## Nb2Ni2Pt (space group P4/mbm)
r²SCAN results
mean Bader atomic volume of niobium: 12.9 Å³
mean Bader atomic volume of nickel: 12.8 Å³
mean Bader atomic volume of platinum: 20.3 Å³

## FeRh2Zn (space group Fm-3m)
r²SCAN results
mean Bader atomic volume of iron: 10.1 Å³
mean Bader atomic volume of rhodium: 16.2 Å³
mean Bader atomic volume of zinc: 10.4 Å³

## Sc(TeO3)Cl (space group Pnma)
r²SCAN results
mean Bader atomic volume of scandium: 8.8 Å³
mean Bader atomic volume of tellurium: 20.0 Å³
mean Bader atomic volume of chlorine: 30.6 Å³
mean Bader atomic volume of oxygen: 14.9 Å³

## K4SnBr6 (space group R-3c)
r2SCAN+rVV10 results
mean Bader atomic volume of potassium: 22.3 Å³
mean Bader atomic volume of tin: 22.3 Å³
mean Bader atomic volume of bromine: 42.2 Å³

## ThPdAl (space group P-62m)
r²SCAN results
mean Bader atomic volume of thorium: 23.0 Å³
mean Bader atomic volume of palladium: 26.1 Å³
mean Bader atomic volume of aluminum: 15.1 Å³

## Dy3NiAlS7 (space group P63)
r²SCAN results
mean Bader atomic volume of dysprosium: 15.5 Å³
mean Bader atomic volume of nickel: 10.3 Å³
mean Bader atomic volume of aluminum: 4.9 Å³
mean Bader atomic volume of sulfur: 25.8 Å³

## RbCeScCl6 (space group C2/c)
r2SCAN+U results
mean Bader atomic volume of rubidium: 29.4 Å³
mean Bader atomic volume of cerium: 21.5 Å³
mean Bader atomic volume of scandium: 11.2 Å³
mean Bader atomic volume of chlorine: 35.3 Å³

## formic acid (CH2O2)
r2SCAN+rVV10 results
mean Bader atomic volume of carbon: 5.8 Å³
mean Bader atomic volume of hydrogen: 3.4 Å³
mean Bader atomic volume of oxygen: 16.3 Å³

## Na2PtCl2F4 (space group C2/m)
r²SCAN results
mean Bader atomic volume of sodium: 9.5 Å³
mean Bader atomic volume of platinum: 13.0 Å³
mean Bader atomic volume of chlorine: 32.3 Å³
mean Bader atomic volume of fluorine: 15.6 Å³

## Sr3Pt2Si4 (space group C2/m)
r²SCAN results
mean Bader atomic volume of strontium: 19.1 Å³
mean Bader atomic volume of platinum: 31.9 Å³
mean Bader atomic volume of silicon: 22.0 Å³

## RaMgCr2O8 (space group P-3m1)
r²SCAN results
mean Bader atomic volume of radium: 27.5 Å³
mean Bader atomic volume of magnesium: 4.6 Å³
mean Bader atomic volume of chromium: 7.2 Å³
mean Bader atomic volume of oxygen: 17.2 Å³

## Ba2GdNbO6 (space group I4/m)
r²SCAN results
mean Bader atomic volume of barium: 23.1 Å³
mean Bader atomic volume of gadolinium: 13.9 Å³
mean Bader atomic volume of niobium: 8.8 Å³
mean Bader atomic volume of oxygen: 14.1 Å³